Relaxed structures from a DFT study of a Si dangling bond (backed by two Si and one Ge, a model of the Pb1 centre) near the interface of SiO2 on Si0.75Ge0.25(001) strained to Si

They can include metastable forms and reference structures, such as a clean host or a free molecule. Learned potentials proposed many of the starting structures, and made any amorphous part.

A reaction's end (Ge20H7O69SSi113, net moment 1 μB), relaxed in r2SCAN:
210
Lattice="10.8886 0 0 0 10.8886 0 0.5327 0.1803 30.2467" pbc="T T T"
O 8.325 2.713 0.25
O 2.814 8.196 0.16
Si 1.654 7.101 0.598
Si 3.931 9.322 0.634
Si 1.274 1.277 0.71
Si 4.377 4.113 0.655
Si 9.135 9.111 0.742
Si 7.242 1.574 0.76
Si 9.445 3.78 0.834
Si 7.449 7.383 0.758
Si 2.8 5.42 1.862
Si 5.579 8.207 1.943
Si 2.822 0.043 1.972
Si 8.322 5.528 1.961
Si 0.09 8.209 1.96
Si 5.675 2.771 2.055
Si 8.284 10.855 2.091
Si 0.046 2.61 2.179
Si 4.212 1.405 3.328
Si 1.494 4.072 3.327
Si 4.203 6.78 3.262
Si 1.467 9.556 3.342
Si 6.999 4.155 3.392
Si 9.699 6.81 3.372
Si 6.85 9.554 3.408
Si 9.609 1.28 3.516
Si 2.876 2.764 4.713
Ge 5.537 5.452 4.742
Si 2.871 8.177 4.653
Si 8.298 8.192 4.708
Si 8.311 2.761 4.776
Ge 0.136 5.417 4.762
Ge 0.123 10.825 4.839
Ge 5.508 10.914 4.79
Ge 1.539 6.838 6.128
Ge 6.948 6.843 6.144
Si 4.156 9.504 6.14
Ge 1.52 1.398 6.151
Ge 6.933 1.414 6.173
Si 4.195 4.083 6.155
Si 9.661 4.063 6.178
Si 9.613 9.48 6.189
Si 5.554 2.762 7.548
Si 8.307 5.434 7.521
Si 2.875 5.452 7.539
Si 5.548 8.198 7.526
Si 11.01 8.159 7.53
Si 2.848 10.878 7.531
Si 8.298 10.891 7.544
Si 11.018 2.732 7.557
Si 4.191 1.385 8.868
Si 9.643 1.375 8.917
Si 1.52 4.076 8.892
Si 6.955 4.086 8.9
Si 4.211 6.835 8.91
Si 9.66 6.794 8.878
Si 1.484 9.518 8.888
Si 6.923 9.539 8.892
Si 8.306 8.166 10.214
Si 2.89 2.744 10.266
Si 8.306 2.75 10.296
Ge 5.58 5.443 10.29
Ge 11.014 5.412 10.273
Si 2.859 8.206 10.277
Ge 5.533 10.915 10.266
Ge 11.005 10.868 10.294
Si 9.607 9.478 11.64
Ge 1.546 1.377 11.68
Ge 6.894 1.419 11.705
Si 4.222 4.073 11.692
Si 9.671 4.067 11.703
Ge 1.523 6.801 11.679
Ge 6.991 6.833 11.691
Si 4.177 9.573 11.683
Si 10.953 8.124 13.012
Si 5.572 8.237 12.989
Si 8.234 10.825 12.979
Si 11.057 2.726 13.052
Si 2.919 5.436 13.072
Si 8.352 5.436 13.092
Si 2.875 10.915 13.137
Si 5.535 2.787 13.162
Si 9.626 1.286 14.238
Si 1.442 9.447 14.328
Si 1.57 4.056 14.426
Si 4.287 6.887 14.366
Si 6.898 9.523 14.42
Si 6.987 4.135 14.487
Si 9.666 6.81 14.492
Si 4.186 1.431 14.578
Si 10.915 10.769 15.595
Si 8.39 2.659 15.68
Si 2.834 8.163 15.699
Ge 11.109 5.437 15.826
Ge 5.788 5.737 15.832
Si 8.287 8.214 15.802
Ge 5.602 10.918 15.886
Si 3.024 2.98 15.987
O 1.036 0.946 16.326
Si 10.037 3.673 16.961
Si 7.33 1.15 17.121
Si 4.251 4.6 17.103
Si 1.859 6.58 17.129
Si 3.992 9.617 17.086
Si 9.444 9.746 17.088
Si 0.76 2.062 17.476
O 2.27 2.681 17.476
Ge 6.967 7.162 17.502
O 8.397 10.899 17.638
O 3.072 5.613 17.664
H 3.06 10.545 17.789
O 6.832 1.995 18.424
O 5.109 4.019 18.366
O 1.156 7.231 18.445
O 10.024 8.961 18.411
Si 5.379 8.573 18.601
O 11.175 1.233 18.784
Si 6.425 3.412 19.081
O 7.699 4.433 19.083
O 9.65 6.411 19.191
Si 10.676 7.678 19.168
Si 8.075 6.004 19.365
O 5.996 9.864 19.435
O 4.767 7.568 19.754
Si 10.96 1.264 20.38
O 6.005 3.127 20.602
O 11.08 8.148 20.661
O 9.382 1.259 20.804
O 4.691 0.849 20.928
O 0.767 2.621 20.89
O 7.757 6.286 20.947
Si 5.672 10.457 20.913
O 3.382 3.088 21.005
O 0.724 10.79 20.979
Si 4.79 2.403 21.375
Si 4.58 7.732 21.36
O 1.679 4.991 21.614
Si 10.942 9.45 21.608
O 7.058 10.957 21.553
Si 1.944 3.381 21.685
O 3.062 7.325 21.73
O 4.937 9.271 21.747
O 9.353 9.724 21.805
Si 8.614 0.273 21.858
O 5.556 6.76 22.187
H 9.534 3.413 22.416
Si 7.029 6.143 22.399
Si 2.367 6.118 22.551
O 5.148 2.591 22.944
O 6.921 4.593 22.87
O 0.75 9.183 23.029
O 1.877 2.741 23.176
O 8.754 0.905 23.328
O 3.517 5.31 23.358
S 9.787 4.163 23.497
O 7.736 6.988 23.589
H 11.001 3.606 23.65
O 1.359 6.719 23.651
Si 6.155 3.52 23.82
H 2.365 3.133 23.907
Si 0.667 8.072 24.197
O 7.135 2.538 24.634
O 10.037 7.735 24.55
Si 8.048 1.212 24.742
O 5.313 4.353 24.924
Si 3.91 5.14 24.907
Si 8.573 7.245 24.952
O 7.114 10.824 25.145
O 2.722 4.206 25.512
O 1.392 8.636 25.509
O 4.018 6.574 25.619
O 9.238 1.44 25.811
O 8.646 5.873 25.818
O 7.939 8.418 25.883
O 5.409 8.834 25.965
H 2.835 10.623 26.118
Si 6.846 9.58 26.152
O 0.718 2.698 26.358
Si 4.522 7.678 26.694
Si 2.14 9.46 26.68
Si 1.993 3.582 26.817
Si 10.119 2.26 26.881
O 9.344 3.645 27.237
Si 8.933 5.218 27.266
O 3.232 8.425 27.328
O 3.076 2.651 27.571
O 5.243 4.189 27.674
O 6.896 10.211 27.65
O 1.577 4.814 27.767
O 5.396 6.866 27.801
O 1.063 9.98 27.773
O 5.332 1.476 27.98
O 10.143 6.063 27.968
O 10.348 1.229 28.121
O 7.574 5.349 28.124
Si 4.525 2.849 28.259
Si 5.991 5.466 28.366
Si 6.128 0.263 28.721
Si 0.562 5.549 28.785
Si 11.004 10.792 28.803
O 9.892 9.771 29.41
O 1.386 6.739 29.507
O 5.086 10.219 29.542
H 7.692 7.336 29.571
O 7.203 0.966 29.695
O 4.379 3.137 29.849
O 10.927 4.459 29.849
H 2.319 2.4 29.961
O 5.725 5.386 29.969
O 0.948 0.339 30.116

A reaction's end (Ge20H7O69SSi113, net moment 1 μB), relaxed in r2SCAN:
210
Lattice="10.8886 0 0 0 10.8886 0 0.5327 0.1803 30.2467" pbc="T T T"
O 2.808 8.223 0.136
O 8.32 2.733 0.235
Si 4.411 4.132 0.631
Si 1.649 7.127 0.577
Si 3.936 9.342 0.608
Si 1.284 1.313 0.701
Si 7.451 7.406 0.746
Si 9.145 9.13 0.735
Si 7.249 1.585 0.754
Si 9.432 3.807 0.821
Si 2.807 5.437 1.824
Si 5.575 8.229 1.928
Si 2.829 0.067 1.952
Si 8.314 5.551 1.956
Si 0.094 8.227 1.957
Si 5.685 2.791 2.05
Si 8.291 10.874 2.087
Si 0.038 2.636 2.163
Si 4.194 6.801 3.242
Si 4.21 1.429 3.315
Si 1.492 4.099 3.302
Si 1.467 9.584 3.327
Si 6.995 4.179 3.39
Si 9.693 6.833 3.364
Si 6.844 9.578 3.394
Si 9.606 1.308 3.509
Si 2.861 8.2 4.639
Si 2.866 2.788 4.695
Ge 0.131 5.437 4.747
Ge 5.521 5.474 4.73
Si 8.287 8.215 4.697
Ge 5.5 0.048 4.778
Si 8.304 2.785 4.773
Ge 0.118 10.849 4.826
Ge 1.51 1.425 6.137
Si 4.176 4.107 6.143
Ge 1.522 6.865 6.116
Ge 6.93 6.87 6.131
Si 4.142 9.528 6.129
Ge 6.917 1.44 6.165
Si 9.652 4.091 6.172
Si 9.598 9.509 6.176
Si 5.531 2.787 7.538
Si 11.003 2.751 7.546
Si 2.852 5.476 7.527
Si 8.287 5.463 7.51
Si 5.528 8.222 7.517
Si 10.989 8.184 7.518
Si 2.831 10.903 7.521
Si 8.277 10.916 7.533
Si 4.169 1.411 8.865
Si 9.62 1.4 8.905
Si 1.496 4.099 8.881
Si 6.928 4.117 8.887
Si 9.629 6.83 8.871
Si 4.185 6.859 8.897
Si 1.46 9.545 8.876
Si 6.897 9.567 8.883
Si 8.271 8.2 10.217
Si 2.863 2.771 10.263
Si 8.278 2.779 10.277
Ge 10.977 5.433 10.251
Ge 5.55 5.469 10.282
Si 2.831 8.229 10.264
Ge 5.508 10.94 10.264
Ge 10.971 10.885 10.286
Si 9.569 9.51 11.65
Ge 1.504 1.404 11.664
Ge 6.877 1.45 11.694
Si 4.199 4.1 11.691
Si 9.621 4.107 11.689
Ge 1.485 6.817 11.652
Ge 6.947 6.866 11.69
Si 4.146 9.594 11.675
Si 11.006 2.762 13.021
Si 10.899 8.111 12.991
Si 5.535 8.268 13.003
Si 8.21 10.877 13.002
Si 2.878 5.468 13.055
Si 8.297 5.467 13.095
Si 2.827 10.932 13.113
Si 5.524 2.812 13.155
Si 9.586 1.369 14.269
Si 1.376 9.452 14.274
Si 1.512 4.087 14.384
Si 4.225 6.92 14.367
Si 6.864 9.567 14.432
Si 4.16 1.443 14.53
Si 6.942 4.18 14.517
Si 9.605 6.827 14.507
Si 10.873 10.786 15.547
Si 8.337 2.712 15.747
Si 2.756 8.201 15.683
Ge 11.039 5.412 15.816
Ge 5.707 5.769 15.848
Si 8.251 8.266 15.825
Si 2.995 3.002 15.889
Ge 5.533 10.941 15.897
O 1.133 0.812 16.287
Si 10.122 3.566 17.017
Si 7.237 1.198 17.144
Si 4.129 4.624 17.068
Si 1.754 6.614 17.09
Si 3.892 9.658 17.091
Si 9.404 9.838 17.089
Si 0.858 1.926 17.43
O 2.327 2.625 17.4
Ge 6.853 7.238 17.453
O 2.95 5.632 17.631
O 8.333 10.968 17.639
H 2.973 10.587 17.799
O 6.72 2.045 18.439
O 4.845 3.931 18.355
O 1.042 7.259 18.403
O 10.088 9.175 18.425
Si 5.269 8.589 18.587
O 0.483 1.139 18.794
O 7.35 4.585 18.977
O 9.428 6.701 19.044
Si 6.203 3.444 19.071
Si 10.599 7.804 19.132
S 9.972 3.898 19.157
H 0.379 4.259 19.227
Si 7.93 6.094 19.301
O 5.915 9.848 19.441
O 4.695 7.539 19.724
Si 10.999 1.144 20.367
O 5.85 3.168 20.609
O 9.398 1.049 20.687
O 11.017 8.107 20.662
O 7.759 6.284 20.921
O 4.738 0.796 21.045
Si 5.668 10.373 20.958
O 0.771 10.679 20.985
O 0.755 2.435 21.066
O 3.313 2.941 21.302
Si 4.539 7.645 21.34
Si 4.785 2.347 21.499
O 7.101 10.768 21.562
O 1.597 4.867 21.707
O 3.028 7.201 21.715
Si 10.984 9.378 21.662
O 4.908 9.174 21.759
Si 8.642 0.198 21.851
Si 1.847 3.252 21.905
O 9.426 9.679 22.001
O 5.532 6.653 22.131
Si 7.033 6.111 22.366
Si 2.355 6.007 22.576
O 7.032 4.566 22.868
O 5.306 2.52 23.022
O 0.877 9.066 23.031
O 8.726 1.019 23.234
O 1.66 2.754 23.425
O 3.538 5.217 23.351
O 7.704 6.993 23.554
H 10.031 4.078 23.728
O 1.387 6.61 23.716
Si 6.271 3.522 23.855
H 2.081 3.232 24.148
Si 0.696 7.982 24.212
O 10.038 7.675 24.458
Si 8.135 1.233 24.713
O 7.279 2.607 24.721
O 5.398 4.382 24.915
Si 3.975 5.133 24.895
Si 8.576 7.218 24.901
O 7.223 10.832 25.132
O 4.088 6.602 25.542
O 2.802 4.235 25.575
O 1.34 8.536 25.568
O 9.392 1.429 25.712
O 8.664 5.817 25.73
O 7.986 8.393 25.86
O 5.468 8.858 25.936
H 2.79 10.568 26.014
Si 6.916 9.583 26.129
O 0.785 2.734 26.39
Si 4.578 7.689 26.642
Si 2.144 9.42 26.658
Si 10.184 2.253 26.848
Si 2.062 3.598 26.863
O 9.354 3.613 27.179
Si 8.964 5.192 27.195
O 3.284 8.424 27.284
O 3.129 2.631 27.59
O 6.954 10.206 27.634
O 5.293 4.18 27.654
O 5.439 6.86 27.748
O 1.659 4.814 27.837
O 1.114 9.971 27.782
O 10.195 6.038 27.861
O 5.393 1.47 27.954
O 10.373 1.213 28.085
O 7.622 5.359 28.076
Si 4.587 2.838 28.25
Si 6.037 5.467 28.33
Si 6.171 0.252 28.702
Si 0.575 5.569 28.765
Si 11.039 10.793 28.789
O 9.923 9.782 29.404
O 1.353 6.787 29.492
O 5.112 10.215 29.511
H 7.703 7.354 29.557
O 7.228 0.954 29.696
O 4.444 3.128 29.84
O 10.891 4.505 29.83
O 5.764 5.395 29.934
H 2.339 2.454 29.972
O 0.976 0.374 30.093

A reaction's end (Ge20H7O69SSi113, net moment 1 μB), relaxed in r2SCAN:
210
Lattice="10.8886 0 0 0 10.8886 0 0.5327 0.1803 30.2467" pbc="T T T"
O 2.806 8.233 0.126
O 8.319 2.742 0.235
Si 1.651 7.135 0.572
Si 3.931 9.354 0.599
Si 1.289 1.331 0.713
Si 4.428 4.118 0.665
Si 7.456 7.416 0.736
Si 9.152 9.134 0.731
Si 7.256 1.593 0.766
Si 9.435 3.816 0.813
Si 2.812 5.443 1.817
Si 8.318 5.562 1.945
Si 5.578 8.241 1.91
Si 2.833 0.077 1.951
Si 0.099 8.235 1.954
Si 5.697 2.785 2.077
Si 8.303 10.879 2.084
Si 0.04 2.655 2.163
Si 4.199 6.813 3.227
Si 4.211 1.43 3.322
Si 1.496 4.114 3.297
Si 1.469 9.595 3.32
Si 7.005 4.194 3.389
Si 9.694 6.841 3.355
Si 6.846 9.586 3.382
Si 9.612 1.318 3.503
Si 2.866 8.209 4.623
Si 2.866 2.798 4.688
Ge 0.133 5.449 4.738
Ge 5.525 5.489 4.718
Si 8.287 8.223 4.684
Ge 5.504 0.049 4.772
Si 8.309 2.795 4.763
Ge 0.123 10.861 4.82
Ge 1.509 1.44 6.131
Ge 6.918 1.451 6.148
Si 4.178 4.122 6.127
Ge 1.525 6.879 6.097
Ge 6.931 6.881 6.12
Si 4.142 9.534 6.115
Si 9.655 4.099 6.157
Si 9.597 9.519 6.16
Si 5.532 2.797 7.516
Si 11 2.767 7.535
Si 2.852 5.491 7.507
Si 8.289 5.468 7.491
Si 5.527 8.232 7.502
Si 10.99 8.194 7.496
Si 2.832 10.911 7.503
Si 8.277 10.928 7.514
Si 4.17 1.423 8.838
Si 9.636 6.833 8.844
Si 9.616 1.412 8.886
Si 1.492 4.122 8.861
Si 6.929 4.122 8.864
Si 4.181 6.872 8.879
Si 1.456 9.557 8.852
Si 6.896 9.58 8.86
Ge 5.507 0.066 10.24
Si 2.855 2.782 10.224
Ge 5.548 5.476 10.249
Ge 10.98 5.452 10.244
Si 2.822 8.244 10.241
Si 8.279 8.207 10.174
Si 8.273 2.786 10.261
Ge 10.969 10.898 10.259
Ge 1.498 1.424 11.629
Si 4.186 4.107 11.645
Ge 1.479 6.852 11.649
Ge 6.953 6.877 11.637
Si 9.566 9.516 11.61
Si 4.132 9.618 11.642
Ge 6.871 1.455 11.681
Si 9.624 4.109 11.667
Si 5.537 8.283 12.931
Si 11.001 2.756 13.007
Si 2.878 5.473 13.015
Si 8.296 5.482 13.045
Si 10.901 8.168 12.99
Si 8.21 10.864 12.967
Si 5.491 2.82 13.115
Si 2.817 10.965 13.085
Si 9.592 1.331 14.243
Si 4.248 6.931 14.289
Si 1.372 9.527 14.29
Si 1.51 4.098 14.352
Si 6.929 4.178 14.433
Si 6.84 9.565 14.385
Si 4.133 1.465 14.521
Si 9.595 6.848 14.457
Si 8.309 2.705 15.637
Si 2.798 8.225 15.59
Si 10.842 10.794 15.631
Ge 11.03 5.441 15.752
Ge 5.72 5.771 15.769
Si 8.196 8.239 15.779
Si 2.964 3.027 15.899
Ge 5.521 10.944 15.85
O 0.943 0.867 16.503
Si 9.983 3.672 16.92
Si 4.148 4.673 17.021
Si 1.763 6.673 16.971
Si 7.216 1.219 17.075
Si 3.915 9.638 17.057
Si 9.308 9.789 17.076
O 2.25 2.696 17.386
Si 0.727 2.113 17.526
Ge 6.852 7.187 17.453
O 2.974 5.713 17.556
O 8.291 10.979 17.599
H 2.972 10.564 17.741
O 1.01 7.481 18.173
O 4.949 4.092 18.325
O 6.67 2.051 18.37
O 9.829 9.053 18.455
Si 5.257 8.55 18.588
O 0.38 1.464 18.968
Si 6.249 3.456 19.047
O 9.545 6.441 19
Si 10.563 7.724 19.042
O 7.538 4.463 19.07
S 0.858 4.699 19.296
Si 7.978 6.03 19.284
O 5.897 9.794 19.472
H 1.908 3.944 19.654
O 4.631 7.506 19.705
H 10.935 4.234 20.25
Si 10.93 1.153 20.501
O 5.787 3.159 20.555
O 11.018 8.012 20.566
O 9.319 1.037 20.759
O 7.803 6.312 20.895
O 0.695 10.609 20.895
O 4.717 0.777 21.042
Si 5.607 10.324 20.981
O 3.246 2.892 21.314
Si 4.486 7.59 21.323
O 0.65 2.331 21.419
Si 4.753 2.335 21.476
Si 10.939 9.28 21.561
O 7.031 10.695 21.641
O 3.013 7.024 21.709
O 4.777 9.143 21.742
O 9.367 9.55 21.869
Si 8.594 10.97 21.867
O 5.57 6.684 22.099
Si 1.869 3.08 22.166
O 1.546 4.686 22.185
Si 7.064 6.136 22.338
O 7.038 4.586 22.831
Si 2.412 5.933 22.753
O 0.837 8.991 22.93
O 5.303 2.544 22.986
O 8.8 0.792 23.295
O 3.689 5.223 23.441
O 7.755 7 23.531
O 1.974 2.407 23.62
Si 6.315 3.508 23.811
O 1.542 6.675 23.887
Si 0.733 8.031 24.221
H 2.377 2.925 24.326
O 10.091 7.653 24.495
O 7.368 2.567 24.584
Si 8.169 1.173 24.72
Si 8.606 7.221 24.896
O 5.501 4.303 24.968
Si 4.088 5.074 24.987
O 7.194 10.842 25.191
O 1.345 8.761 25.505
O 2.884 4.178 25.619
O 4.188 6.532 25.648
O 9.408 1.418 25.731
O 8.667 5.816 25.72
O 8.001 8.399 25.845
O 5.476 8.845 26.002
H 2.916 10.639 26.141
Si 6.924 9.573 26.169
O 0.795 2.745 26.411
Si 4.59 7.679 26.715
Si 2.182 9.49 26.679
Si 10.192 2.258 26.862
Si 2.08 3.592 26.897
O 9.349 3.615 27.171
Si 8.962 5.195 27.188
O 3.247 8.394 27.271
O 3.123 2.62 27.654
O 5.26 4.214 27.691
O 6.977 10.194 27.674
O 1.67 4.836 27.829
O 1.143 10.012 27.808
O 5.423 1.492 27.949
O 10.195 6.041 27.853
O 5.436 6.898 27.868
O 10.377 1.233 28.108
O 7.616 5.364 28.063
Si 4.595 2.842 28.28
Si 6.042 5.478 28.377
Si 6.177 0.262 28.711
Si 0.575 5.577 28.76
Si 11.047 10.812 28.808
O 9.934 9.786 29.4
O 1.345 6.795 29.492
H 7.716 7.362 29.545
O 5.09 10.238 29.497
O 7.222 0.958 29.717
O 10.893 4.502 29.814
O 4.474 3.108 29.872
H 2.342 2.465 29.977
O 5.816 5.367 29.982
O 0.963 0.392 30.124

A reaction's end (Ge20H7O69SSi113, net moment 1 μB), relaxed in r2SCAN:
210
Lattice="10.8886 0 0 0 10.8886 0 0.5327 0.1803 30.2467" pbc="T T T"
O 2.815 8.243 0.116
O 8.325 2.749 0.217
Si 4.409 4.132 0.61
Si 1.657 7.145 0.557
Si 3.949 9.356 0.584
Si 1.284 1.325 0.675
Si 7.261 1.591 0.728
Si 7.447 7.422 0.736
Si 9.15 9.133 0.729
Si 9.43 3.823 0.817
Si 2.809 5.452 1.803
Si 2.839 0.093 1.922
Si 8.31 5.571 1.944
Si 0.102 8.245 1.944
Si 5.575 8.249 1.919
Si 5.69 2.801 2.025
Si 0.04 2.651 2.146
Si 8.299 10.891 2.07
Si 4.188 6.825 3.225
Si 4.208 1.458 3.292
Si 1.486 4.127 3.283
Si 9.688 6.861 3.347
Si 1.468 9.62 3.305
Si 6.984 4.204 3.37
Si 6.841 9.609 3.378
Si 9.601 1.336 3.495
Si 2.857 8.235 4.618
Si 2.865 2.822 4.672
Ge 0.126 5.473 4.729
Ge 5.516 5.505 4.714
Si 8.286 8.251 4.679
Ge 5.496 0.083 4.758
Si 8.297 2.821 4.752
Ge 0.119 10.888 4.811
Ge 1.502 1.477 6.121
Ge 6.904 1.484 6.144
Si 4.161 4.148 6.126
Si 9.635 4.14 6.149
Ge 1.51 6.911 6.095
Ge 6.922 6.912 6.11
Si 4.134 9.571 6.107
Si 9.592 9.553 6.158
Si 2.816 0.055 7.499
Si 8.271 0.079 7.51
Si 5.516 2.83 7.519
Si 10.999 2.826 7.521
Si 2.841 5.529 7.506
Si 8.276 5.513 7.497
Si 10.979 8.232 7.504
Si 5.525 8.272 7.493
Si 4.139 1.462 8.838
Si 9.623 1.467 8.859
Si 1.465 4.192 8.878
Si 6.907 4.17 8.865
Si 4.175 6.917 8.869
Si 9.614 6.89 8.861
Si 1.45 9.589 8.868
Si 6.89 9.621 8.861
Ge 5.478 0.095 10.227
Ge 10.959 0.07 10.249
Si 2.825 2.836 10.222
Si 8.289 2.846 10.228
Si 8.265 8.264 10.208
Ge 5.527 5.533 10.258
Ge 10.97 5.548 10.285
Si 2.826 8.27 10.258
Ge 1.476 1.478 11.639
Ge 6.875 1.505 11.598
Si 4.133 4.178 11.642
Si 9.564 9.604 11.625
Si 9.592 4.192 11.67
Ge 1.474 6.941 11.729
Ge 6.924 6.932 11.666
Si 4.135 9.634 11.663
Si 8.137 10.916 12.947
Si 10.945 2.815 12.994
Si 5.543 2.902 12.997
Si 5.506 8.298 13.009
Si 2.834 0.131 13.07
Si 2.82 5.481 13.101
Si 8.285 5.567 13.083
Si 10.95 8.368 13.059
Si 9.47 1.44 14.186
Si 4.275 1.499 14.361
Si 1.452 4.037 14.437
Si 6.851 4.253 14.426
Si 4.184 6.95 14.377
Si 9.638 6.982 14.425
Si 6.856 9.591 14.432
Si 1.389 9.761 14.457
Si 10.745 0.247 15.688
Si 8.201 2.785 15.662
Si 2.754 8.29 15.68
Si 3.054 2.864 15.787
Ge 11.022 5.546 15.751
Si 8.277 8.313 15.829
Ge 5.52 0.104 15.855
Ge 5.645 5.761 15.876
O 11.108 1.648 16.517
Si 9.24 4.487 16.842
Si 7.158 1.285 17.146
O 2.668 1.818 17.059
Si 4.002 4.59 17.051
Si 1.712 6.721 17.07
Si 4.022 9.595 17.1
Si 9.357 9.944 17.121
Ge 7.069 7.045 17.459
O 2.832 5.632 17.566
O 8.258 0.173 17.65
Si 1.207 2.011 17.738
H 3.117 10.392 17.971
H 1.117 3.426 18.101
O 6.595 2.105 18.436
O 4.584 3.853 18.379
O 1.032 7.383 18.383
O 10.078 9.314 18.454
Si 5.447 8.478 18.553
O 0.784 1.069 18.979
S 9.594 4.062 19.021
Si 5.95 3.43 19.133
H 10.782 4.679 19.134
O 6.974 4.652 19.16
Si 10.643 7.973 19.186
O 9.491 6.875 19.257
Si 8.153 5.853 19.386
O 5.992 9.781 19.422
O 4.758 7.479 19.672
Si 11.071 1.191 20.48
O 9.455 1.015 20.629
O 5.562 3.061 20.639
O 11.218 8.351 20.652
Si 5.738 10.289 20.945
O 0.568 2.656 21.015
O 7.979 6.064 21.02
O 4.697 0.623 21.1
Si 4.666 7.545 21.292
O 0.856 10.88 21.333
O 3.118 2.644 21.541
O 7.152 10.797 21.506
Si 4.645 2.163 21.599
O 1.722 4.924 21.579
O 3.141 7.217 21.725
Si 8.684 0.211 21.826
O 5.124 9.03 21.767
Si 11.069 9.48 21.793
Si 1.709 3.325 21.935
O 5.615 6.457 21.996
O 9.479 9.706 22.043
Si 7.095 5.927 22.363
Si 2.437 6.016 22.539
O 7.031 4.388 22.881
O 5.271 2.361 23.081
O 8.745 1.067 23.191
O 0.892 9.061 23.167
O 3.571 5.173 23.33
O 1.266 3.031 23.454
O 7.646 6.845 23.591
O 1.431 6.575 23.666
Si 6.241 3.387 23.882
H 1.781 3.388 24.184
Si 0.682 7.881 24.246
O 10.021 7.53 24.388
Si 8.181 1.185 24.696
O 7.246 2.5 24.78
O 5.374 4.278 24.92
Si 3.988 5.089 24.88
Si 8.566 7.106 24.895
O 7.335 10.731 25.084
O 4.148 6.565 25.505
O 2.773 4.255 25.567
O 9.447 1.404 25.678
O 8.67 5.717 25.736
O 1.257 8.34 25.673
O 8.016 8.299 25.863
O 5.51 8.831 25.91
H 2.696 10.422 25.881
Si 6.973 9.522 26.109
O 0.809 2.726 26.406
Si 4.623 7.656 26.608
Si 2.12 9.31 26.645
Si 10.213 2.215 26.842
Si 2.089 3.588 26.87
O 9.364 3.552 27.209
Si 8.99 5.134 27.209
O 3.321 8.377 27.25
O 3.18 2.615 27.546
O 5.346 4.163 27.645
O 6.993 10.187 27.601
O 5.491 6.839 27.717
O 10.238 5.995 27.824
O 1.161 9.922 27.8
O 5.432 1.456 27.936
O 1.71 4.782 27.881
O 10.403 1.159 28.06
O 7.668 5.337 28.114
Si 4.627 2.825 28.23
Si 6.076 5.454 28.326
Si 6.21 0.233 28.673
Si 0.605 5.563 28.761
Si 11.068 10.753 28.783
O 9.941 9.755 29.392
O 1.364 6.804 29.469
H 7.694 7.381 29.546
O 5.147 10.201 29.484
O 7.263 0.94 29.671
O 4.451 3.124 29.816
O 10.902 4.528 29.841
H 2.316 2.46 29.926
O 5.765 5.4 29.922
O 0.985 0.36 30.09
